Calculated properties

Formula; System; Functional; Remark; 2D normal stress along the armchair axis (tension positive, compression negative) [N/m]; Zigzag 2D stress σ_zig (positive = tensile) [N/m]
ML GeS (structure type: SnS); biaxial strain of +4%, optimized from a polar starting geometry; r2SCAN+rVV10; not checked against measurements; 1.14; 2.30
ML GeSe (structure type: SnS); +4% strain in the ZZ direction, AC lattice constant fixed, relaxed from a polar geometry; LDA; "not checked against measurements; another form is lower than the polar one"; 0.87; 2.19